Within DFT (r2SCAN), La2MgRe3 (space group P63/mmc) is found to have a density of 11.52 g/cm³, an energy above competing phases of 126 meV/atom, a cohesive energy of 5.28 eV/atom and a states at Fermi level of 0.61 per eV per atom.

Within DFT (r2SCAN), LaYGe$_{2}$O$_{7}$ (space group Imma, No. 74) is found to have a density of 6.26 g/cm³, an energy above competing phases of 67 meV/atom and a cohesive energy of 6.01 eV/atom.

InAl$_{2}$Sb$_{3}$ (space group P6$_{3}$mc, No. 186) was studied in r²SCAN+rVV10, where its density equals 4.78 g/cm³, its energy above competing phases equals 17 meV/atom and its cohesive energy equals 3.30 eV/atom.

Nb5Ge3C (space group P63/mcm) was studied in r²SCAN+rVV10, where its density equals 8.42 g/cm³, its energy above competing phases equals -12 meV/atom, its cohesive energy equals 6.61 eV/atom and its states at Fermi level equals 0.39 per eV per atom.

Within DFT (r2SCAN), PdGeS (space group Pca2$_{1}$, No. 29) is found to have a density of 6.77 g/cm³, an energy above competing phases of -29 meV/atom and a cohesive energy of 4.14 eV/atom.

Within DFT (r2SCAN), Nb2SiC (space group P63/mmc) is found to have a density of 6.74 g/cm³, a cohesive energy of 6.90 eV/atom and a states at Fermi level of 0.301 per eV per atom.

Within DFT (r2SCAN), Rb$_{8}$WMo$_{8}$Sb$_{6}$TeO$_{48}$ (space group C2, No. 5) is found to have a density of 4.86 g/cm³, an energy above competing phases of 21 meV/atom and a cohesive energy of 4.91 eV/atom.

Within DFT (r2SCAN), Sc4Ti4N7 (space group R3m) is found to have a density of 4.72 g/cm³, an energy above competing phases of 50 meV/atom, a cohesive energy of 6.50 eV/atom and a states at Fermi level of 0.30 per eV per atom.